Calculated properties

According to r2SCAN, BaLa₃ [P4/mmm, No. 123] has a lattice parameter a of 3.838 Å, a c of 11.34 Å, a ρ_calc of 5.506 g/cm^3 and an average nearest-neighbour interatomic distance of 3.689 Å.
According to r2SCAN, Pd₇Cd [Fm3̄m, No. 225] (under uniaxial strain of +2.4% in the [110] direction, other dimensions fixed) (remark: without LO-TO splitting) has a highest-frequency Γ mode without LO–TO splitting of 209 cm^-1.
According to r2SCAN+D3(BJ)-ATM, K₃TlF₄ [Pm3̄m, No. 221] has an average high-frequency dielectric constant of 2.494, an isotropically averaged refractive index n(λ → ∞) of 1.579 and a birefringence n∥ − n⊥ relative to the optic axis of 0.000.
At the GFN1-xTB (tight binding) level, ordered Ge₀.₅Si₀.₅C [P6̄m2, No. 187] (at 1.5 GPa) (remark: doubtful: it relaxed to a cell whose proportions differ from the given one's by over 8%) shows a cell volume per atom of 16.9 A^3/atom.